Task: estimate the r2SCAN+rVV10 result for a t-ZrO₂ (112) slab in vacuum (P42/nmc, 8 cation layers) (surface cell repeated 1 by 2, nothing adsorbed, indexed using cell edges of 3.6, 3.6 and 5.2 Å) (remark: not checked against measurements; it may have no barrier to the lower form; only metastable).
Answer: in-plane polar displacement of cations relative to anions at the film centre (magnitude) 0.035 Å and abs. OOP polar displacement, cations vs. anions, film center 0.004 Å

Task: estimate the r²SCAN result for a periodically ordered alloy containing 1 C_In per 8 In lattice sites in InP [F4̄3m, #216] (charge-neutral In₇CP₈ cell with F4̄3m symmetry, sheared on the (111) plane in the [112̄] direction, remaining stresses relaxed to zero).
Answer: shear-induced dilatation at 21% shear strain -2.2 %, shear-induced dilatation at 22.8% shear strain -2.8 % and shear-induced dilatation at 24.5% shear strain -5.3 %

Task: estimate the r2SCAN+rVV10 result for the reaction Si-N + HF → Si-F + H-N of one molecule with one Si-N bond in a-SiBCN containing 8 at.% H (Si₂₈B₂₄N₅₄C₈H₁₀ cell) (at one 1.74 Å bond picked as typical, with the attacked Si bonded to 4 N, and the leaving N to 1 B and 2 Si at angles of 116° and 121° to the bond, with the molecule beside it, before it reacts) (remark: the glass is a bond-switching model; other bonds change too).
Answer: Bader effective charge of the Si being attacked 3.11 e, AIM charge on the departing nitrogen atom -2.29 e, net atomic charge of the molecule's F from Bader analysis -0.80 e and transferred-H Bader charge 0.70 e

Task: estimate the transition-state theory with Eckart tunneling on CCSD(T)//ωB97X-D3(BJ) result for the gas-phase formation of Ga(SiH₃)F₂ and SiH₃F from GaF₃ and Si₂H₆ by silylation (remark: not checked against measurements; its basis overbinds saddles with such heavy atoms, so the barrier is probably too low).
Answer: log10(k_∞/cm³ molecule⁻¹ s⁻¹) at 100 °C -20.3, log10(k_∞/cm³ molecule⁻¹ s⁻¹) at 200 °C -19.0, log10(k_∞/cm³ molecule⁻¹ s⁻¹) at 300 °C -18.1 and log10(k_∞/cm³ molecule⁻¹ s⁻¹) at 400 °C -17.5

Task: estimate the RPBE result for the Cu_Si substitutional defect at the (110) twin boundary in MnP-type NiSi (one impurity atom per 0.68 nm²) (remark: not checked against measurements).
Answer: lowest segregation energy, referenced to a substitutional site in bulk NiSi (negative values favour segregation) -0.60 eV

Task: estimate the optB88-vdW//rev-vdW-DF2 result for the reaction CH2CH* + O* → C2H2* + OH* on Rh(211) (remark: the same calculation in rev-vdW-DF2 missed its lab check).
Answer: reaction barrier referenced to the separately adsorbed reactants 1.23 eV

Q: What does PBEsol + Landauer transport give for the fcc Al Σ3(112)[11̄0] symmetric tilt GB with Ti solute (substitutional solute on the Al site, 2.56 atoms nm⁻²) (remark: the same calculation in r2SCAN missed its lab check on pure metals' clean boundaries; the solute changed the boundary's structure; may not be converged)?
A: The excess specific resistance relative to the clean boundary is 0.279 fΩ m², the specific resistance (resistance × area) is 0.574 fΩ m², the average electron reflection coefficient is 46.2 % and the specific Landauer conductance (per unit area) is 0.8045 ×10¹⁵ S/m².

Task: estimate the r2SCAN+rVV10 result for the etch step (*Si)2(*SiF)CF + HF(g) → (*Si)(*SiF)CHF + *SiF (HF breaking the C-Si back bond; C in place of the reacting Si atom) on F-terminated Si(100)-(2×1) (one F per dimer atom) (simulation cell of 1.18 nm²).
Answer: r(C–H) (newly formed bond, product) 1.09 Å and r(Si–F) (newly formed bond, product) 1.63 Å

Q: What does r²SCAN give for the Sigma 25 (534)[112̄] symmetric tilt CSL boundary in Nb (BCC) (remark: not checked against measurements)?
A: The bulk W_sep on the GB planes is 5.08 J/m².

Task: estimate the optB88-vdW//rev-vdW-DF2 result for SiIN(CH₃)₂/MoSi₂(101̄1) (hexagonal phase, Si termination) (remark: the same calculation in rev-vdW-DF2 missed its lab check).
Answer: formation energy with respect to gaseous CH₄, NH₃, SiH₄, HI and H₂ -0.88 eV

Task: estimate the HSE06 on r2SCAN+rVV10 geometries result for wurtzite-type Al₀.₆₇Sc₀.₃₃N with lanthanum substituted on 8.33% of the cation sites ((0001)-oriented film at -3% epitaxial strain, biaxial, one Al₂₈Sc₁₆La₄N₄₈ special quasirandom structure, uniform switching through the hexagonal layered (h-BN-type) phase) (remark: not checked against measurements).
Answer: energy barrier for polarization reversal 453.0 meV per formula unit

Q: What does CCSD(T)//ωB97X-D3(BJ) give for gas-phase dissociative attachment (e + YH₂(OH) → OH⁻ + YH₂) (remark: not checked against measurements)?
A: The 0 K thermochemical threshold energy is 3.94 eV.

Q: What does r2SCAN+rVV10 give for coherently strained W on Mo(110) (3 ML thick)?
A: The surface work function is 5.00 eV, the nearest-neighbor distance from the first layer to substrate Mo is 2.73 Å, the Bader charge q per atom, first atomic layer is -0.05 e, the size of the outermost atomic layer's Hirshfeld spin moment, per atom is 0.00 μ_B and the ε_d − E_F (top layer) is 0.00 eV.

Q: What does PBE0-D3(BJ)//ωB97X-D3(BJ) give for gaseous Mo(MeCp)(NO) (name: (methylcyclopentadienyl)(nitrosyl)molybdenum) (remark: a ground state's spin is unsure)?
A: The ΔE_elec(singlet − triplet) is 0.18 eV and the ΔE_elec (quintet − triplet) is 0.37 eV.

Task: estimate the r²SCAN result for a free-standing (100) nanofilm (thickness 1.04 nm) of RuAl [Pm3̄m, #221] (ordered array of 5.6 hydrogen adatoms per nm² on the upper face of 7 atomic layers ending in aluminum on both sides) (remark: not checked against measurements).
Answer: surface binding energy per adsorbed H atom with respect to ½ H₂ (negative if favourable, not ZPE-corrected) 0.00 eV

Q: What does LAK on r2SCAN geometries give for Si (Fd-3m) with N on 1.85% of the Si sites (9.2×10²⁰ cm⁻³) (periodic array of neutral dopants, at the undoped r2SCAN lattice, site symmetry 3m, no spin-orbit coupling) (remark: not checked against measurements; another form is close in energy, and other methods may prefer it)?
A: The shift ΔE of the lowest CBM-derived majority-spin level upon doping is -0.071 eV, the spectral weight (lowest level of the split CB edge, majority spin) is 64 %, the ΔE on doping (2nd-lowest sublevel of the split CB edge, majority spin) is 0.326 eV and the spectral weight of the second-lowest level into which the conduction band edge splits (majority spin) is 26 %.

Q: What does r²SCAN give for an O atom (bonded to 3 In; 3.79 Å from the defect) at interstitial H (charge -1; as a hydroxyl; nearest metals In at 2.9 Å, In at 2.9 Å, In at 2.9 Å, In at 3.0 Å and In at 3.0 Å) in amorphous-phase In₂O₃ (remark: not checked against measurements; a learned potential made the glass; it may ionize in a larger cell; metals trap two of the electrons, and in HSE06 such forms are almost never as stable as charge +1; includes a lasting rearrangement of the glass; without the cell's charged background, about 0.2 eV higher per unit of positive charge; with the core hole its sign may differ)?
A: The initial-state O 1s core-level shift (CLS) from the mean O binding energy in the defect-free film is -0.27 eV and the initial-state O 1s core-level binding energy shift relative to the same atom in the defect-free structure is 0.19 eV.

Q: What does detailed balance with unit sticking on optB88-vdW//rev-vdW-DF2 give for CH₃N(CH₃)CHCH₂ on the Al/Ni-terminated (110) surface of NiAl (remark: the same calculation in rev-vdW-DF2 missed its lab check on binding energies)?
A: The base-10 logarithm of the desorption rate constant in s⁻¹ at 200 °C is 9.6, the base-10 logarithm of the desorption rate constant in s⁻¹ at 300 °C is 11.1 and the base-10 logarithm of the desorption rate constant in s⁻¹ at 400 °C is 12.2.

Q: What does DLPNO-CCSD(T)/CBS//B3LYP-D4 plus ωB97M-V/SMD solvation give for germanium–fluorine bond hydrolysis in Ge(OH)₃-F by liquid water (microsolvated by 3 additional waters, in pure water, associative channel) (remark: this method missed its lab check)?
A: The Δ‡G at 25 °C (greatest increase from the reactants or any preceding local minimum) is 49.2 kJ/mol and the log10 of the per-bond transition state theory rate in s⁻¹ at 25 °C in pure H2O is 4.2.

Q: What does a collision-limit estimate on CCSD(T)//PBE0-D3(BJ) give for the gas-phase reaction BCl3(NMe3) → BCl3 + NMe3 (remark: not checked against measurements)?
A: The upper bound on log10(k∞/s⁻¹) at 200 °C is 4.2, the upper bound on log10(k∞/s⁻¹) at 300 °C is 6.8 and the upper bound on log10(k∞/s⁻¹) at 400 °C is 8.6.

Q: What does GGA-PBEsol give for P at the Mo(110)/Ru(0001) coincidence interface (A = 1.05 nm² per solute, coincidence lattice of 15:16 surface meshes, azimuthal rotation 24.7°, Ru strained by 3% and 0.9%) (remark: not checked against measurements; an idealized interface, with no sites tried inside the Ru)?
A: The segregation energy at the most stable site, relative to a substitutional site in bulk Mo (negative = favorable segregation) is -1.03 eV.

Q: What does one-shot HSE06 on r2SCAN+rVV10 orbitals and geometries give for a free-standing (-101) film of 8 cation layers cut from monoclinic (P21/c) Hf0.5Zr0.5O2 (Hf and Zr in alternate planes, with 3 × (O replaced by 2 F) on each face per 35 Å² cell) (remark: not checked against measurements; the k-mesh can miss a band edge)?
A: The ionisation potential averaged over the two faces is 9.23 eV, the electron affinity E_vac − E_C (avg. of both sides) is 3.60 eV and the calculated energy band gap (counting any surface states) is 5.63 eV.

Q: What does transition-state theory on optB88-vdW//r2SCAN+rVV10 give for tris(dimethylamino)silane adsorbed on a full inhibitor layer of (dimethylamino)trimethylsilane (bound by SiMe3(NMe2) → SiC5H14N* + ½ H2; 2.0 per nm²) on bare (110) face of tungsten (in-plane cell area 1.48 nm², pressure of the gas 10 Pa) (remark: not checked against measurements; with estimated vibrations)?
A: The common logarithm of the fraction of sites occupied by the intact molecule at equilibrium at 250 °C, disregarding reactions is -6.8.

Q: What does transition-state theory with Eckart tunneling on PW6B95-D3(BJ)//ωB97X-D3(BJ) give for the gas-phase silylation SiH2Cl2 + SiH2Cl2 → SiH2ClSiHCl2 + HCl (remark: not checked against measurements)?
A: The log10(k_∞/cm³ molecule⁻¹ s⁻¹) at 100 °C is -46.7, the log10(k_∞/cm³ molecule⁻¹ s⁻¹) at 200 °C is -39.8, the log10(k_∞/cm³ molecule⁻¹ s⁻¹) at 300 °C is -35.3 and the log10(k_∞/cm³ molecule⁻¹ s⁻¹) at 400 °C is -32.1.

Task: estimate the transition-state theory on r2SCAN+rVV10 result for the reaction SiH4(g) → SiH3* + H* (dissociative adsorption; SiH3 goes to the Ga adatom and H to the N rest atom) at an adatom and the nearest rest atom (bare Ga and bare N) on clean GaN(0001̄)-(2×2) surface with Ga adatoms (A = 1.05 nm² per surface cell) (remark: this method missed its lab check on barriers; a lower path may exist).
Answer: common logarithm of the barrier-crossing frequency per free site, in s⁻¹, from the gas at 1 Torr and 700 °C 4.5, common logarithm of the barrier-crossing frequency per free site, in s⁻¹, from the gas at 1 Torr and 900 °C 4.3, common logarithm of the barrier-crossing frequency per free site, in s⁻¹, from the gas at 1 Torr and 1100 °C 4.3, log10 of the rate coefficient in s⁻¹ for crossing the barrier out of the adsorbed state at 700 °C 11.6, log10 of the rate coefficient in s⁻¹ for crossing the barrier out of the adsorbed state at 900 °C 11.7 and log10 of the rate coefficient in s⁻¹ for crossing the barrier out of the adsorbed state at 1100 °C 11.8

Task: estimate the r2SCAN with half a core hole result for an O atom (neighbours Ga at 1.92 Å (which has 4 O), Ga at 1.98 Å (4 O), Zn at 2.06 Å (4 O), Zn at 2.09 Å (4 O); 1.46 Å from the defect) at an O vacancy (charge +2; the missing O was bonded to 1 In, 1 Ga and 2 Zn; nearest metals Zn at 1.7 Å, Zn at 2.1 Å, Ga at 2.3 Å, In at 2.7 Å and Zn at 3.1 Å) in amorphous In-Ga-Zn oxide (In:Ga:Zn = 1:1:4) (1 eV broadening, energy scale calibrated to ZnO's measured peak) (remark: not checked against measurements; a learned potential made the glass).
Answer: σ_abs at the only O K-edge peak 1.53 Mb

Q: What does optB88-vdW//r2SCAN+rVV10 give for butanethiol adsorbed on amine-functionalized monoclinic HfO₂(001) bearing 3.8 bridging NH₂ and 3.8 bridging OH groups per square nanometer (A = 1.06 nm² per cell) (remark: not checked against measurements; the slab has a lower form)?
A: The ΔE_ads for the molecularly adsorbed state (negative = stable) is -0.87 eV.

Task: estimate the DD-PBE0 on HSE06 geometries result for V_Si-B_Si in zinc blende SiGe (an ordered alloy, charge -1, spin 1, about Cs symmetry, nucleus: Ge with 3 Si at 2.42 Å, with the most spin).
Answer: N↑ − N↓ in the atom's Voronoi cell 0.293 electrons

Q: What does HSE06 give for interstitial B in 4H-SiC [P63mc] (net spin 0 μB at charge +3 and 1 μB at charge +2, in a metastable form at charge +2) (remark: from an extrapolated curve; such values missed their lab check)?
A: The reorganisation energy λ for q = +2, starting at the q = +3 equilibrium geometry is 1.37 eV.

Task: estimate the HSE06 on r2SCAN geometries result for an O atom (neighbours Ga at 1.83 Å (which has 3 O), Zn at 1.95 Å (4 O), In at 2.16 Å (6 O); 2.6 Å from the defect) at an O vacancy (charge +1; the missing O was bonded to 1 In, 1 Ga and 1 Zn; nearest metals Ga at 1.6 Å, Zn at 1.7 Å, In at 2.3 Å, Zn at 3.4 Å and In at 3.5 Å) in amorphous multicomponent oxide with In, Ga and Zn cations in a mole ratio of 5:1:3 (remark: a learned potential made the glass; it may ionize in a larger cell; this form is never the stable one in HSE06).
Answer: s-like net spin within the atom's PAW radius 0.006 electrons and p-orbital spin population in the atom's PAW sphere 0.050 electrons

Task: estimate the CCSD(T)//ωB97X-D3(BJ) result for the gas-phase dissociative ionization e⁻ + ZnH(OtBu) → Zn(OtBu) + H⁺ + 2 e⁻ (remark: not checked against measurements).
Answer: 0 K thermochemical threshold energy 17.07 eV

Task: estimate the RPBE//rev-vdW-DF2 result for the NH₂ adsorbate on Ru(0001) precovered with ethylcyclopentadienyl at an areal density of 1.9 nm⁻² (in-plane cell area 1.59 nm²) (remark: the same calculation in rev-vdW-DF2 missed its lab check on clean surfaces).
Answer: formation energy relative to NH₃(g) and H₂(g) 0.11 eV